Cd2S4SeZn3 (010) surface in Imm2, d_slab = 7.9 Å | r2SCAN meta-GGA | E_vac − E_VBM 5.82 eV
NiO4Rb4 (010) surface in C2/m, d_slab = 6.3 Å | r2SCAN meta-GGA | E_vac − E_VBM 1.25 eV
HgS3Zn2, (11-20)-oriented film, ~8 Å thick, indexed on the ordered crystal's axes, outermost S replaced by Se | TASK | E_vac − E_VBM 6.07 eV
Al2InP2Sb (11-20) surface in P3m1, d_slab = 4.1 Å | GGA-PBEsol | E_vac − E_VBM 5.56 eV
CoTeMoO6, sheet | r2SCAN+rVV10 | E_vac − E_VBM 6.49 eV
Cd2PoS (110) surface in I-42d, d_slab = 4.4 Å | r2SCAN meta-GGA | E_vac − E_VBM 5.66 eV
MgTe2Zn (110) surface in I-42d, d_slab = 6.7 Å | PBEsol+D3(BJ) | E_vac − E_VBM 5.54 eV
Pb2SrTe3 (11-20) surface in P-3m1, d_slab = 9.2 Å | HLE16 | E_vac − E_VBM 5.63 eV
B2CS (110) surface in I-42d, d_slab = 5.8 Å | r2SCAN+rVV10 | E_vac − E_VBM 5.41 eV
In2SeS in Pmn21, (110) surface, 11.4 Å film | GGA-PBEsol | E_vac − E_VBM 5.58 eV
BrCuO2Sr2 (11-20) surface in R-3m, d_slab = 4.0 Å | HSE06 hybrid DFT | E_vac − E_VBM 4.30 eV
AlBN2 in P-4m2, (100) surface, 9.8 Å film | LAK | E_vac − E_VBM 5.76 eV